Compound, Symmetry, System, Method, Remark, Net spin on the atom (in its Voronoi cell) [electrons]
cubic Y₂O₃, Ia3̄, "complex formed by an Al substitutional on Y and an Al substitutional on Y, charge +1, spin 1/2, on the Y site with 6 O at a mean 2.28 Å and the Y site with 6 O at a mean 2.28 Å, about C1 symmetry, nucleus: Y with 6 O at 2.22 to 2.38 Å, 4.68 Å from the atom with the most spin", DD-PBE0 on HSE06 geometries, "a lower, rearranged state exists", 0.003